Calculated properties

Formula & Case & Functional & Remark & ¹⁷O C_Q [MHz] \\
\hline
amorphous InGaZnO4 & O atom (bonded to 1 In and 2 Ga; 3.87 Å from the defect) at an O vacancy (charge +2; the missing O was bonded to 3 In and 1 Zn; nearest metals Zn at 1.7 Å, In at 2.2 Å, In at 2.3 Å, Ga at 3.1 Å and Ga at 3.3 Å) & HSE06 on r2SCAN geometries & such values missed their lab check; a learned potential made the glass; includes a lasting rearrangement of the glass & 4.13 \\